Calculated properties

formula	space group	method	calculated energy gap including spin-orbit interaction [eV]
KPb2OsO6	P2_1/c	r2SCAN meta-GGA	0.00